First-principles data

Q: What does DFT (PBEsol) give for a neutral native calcium interstitial in Ca3FeN3 (P63/m) (28-atom supercell, elemental reference states)?
A: The E_form is 1.63 eV.

Q: What does optB88-vdW give for neutral antisite calcium on the tin sublattice in Ba4CaSn3O12 (Im-3m) (40-atom supercell, elemental reference states) (remark: doubtful: it includes the strain energy of another functional's geometry)?
A: The E_form is 1.28 eV.

Q: What does PET-MAD-S 1.6 (machine-learned potential) give for neutral antisite germanium on the tin sublattice (site 1 of 6) in Sn3Ge3Si (P1) (42-atom supercell, elemental reference states)?
A: The E_form is -0.03 eV.

Q: What does DFT (PBEsol) give for neutral antisite gallium on the magnesium sublattice (next to 8 Au) in Mg5Au6Ga (C2/m) (24-atom supercell, elemental reference states)?
A: The E_form is 0.96 eV.

Task: estimate the DFT (PBEsol) result for a neutral vacancy on the yttrium sublattice in YIn3N4 (Pm-3m) (32-atom supercell, elemental reference states).
Answer: E_form 9.61 eV

Task: estimate the DFT (r2SCAN) result for a neutral vacancy on the silicon sublattice in BaAu2GaSi (P4/nmm) (30-atom supercell, elemental reference states).
Answer: E_form 0.24 eV

Task: estimate the hybrid DFT (HSE06) result for a neutral Ta vacancy (site 5 of 8) in Ta11Mo5 (Pm) (32-atom cell, Ta-rich) (remark: doubtful: it includes the strain energy of another functional's geometry).
Answer: E_form 3.07 eV

Q: What does WC give for a neutral vacancy on the platinum sublattice (7-fold site) in Ba3Pt7Cu2 (R-3m) (36-atom supercell, elemental reference states) (remark: doubtful: it includes the strain energy of another functional's geometry)?
A: The E_form is 2.08 eV.

Task: estimate the DFT-LDA result for a neutral vacancy on the phosphorus sublattice in Y2PTe (R-3m) (28-atom supercell, elemental reference states) (remark: doubtful: it includes the strain energy of another functional's geometry).
Answer: E_form 4.47 eV

Task: estimate the r2SCAN+rVV10 result for a neutral vacancy on the silicon sublattice in Na2MnSiSe4 (P-4) (32-atom supercell, elemental reference states) (remark: doubtful: it includes the strain energy of another functional's geometry).
Answer: E_form 4.43 eV

Q: What does hybrid DFT (HSE06) give for neutral interstitial oxygen in Ca3YAu4 (Im-3m) (32-atom supercell, elemental reference states) (remark: doubtful: it includes the strain energy of another functional's geometry)?
A: The E_form is -3.15 eV.

Q: What does DFT (r2SCAN) give for a neutral O vacancy (site 1 of 4) in MgV2P2O10 (C2/m) (30-atom cell, from the pure elements)?
A: The E_form is 3.97 eV.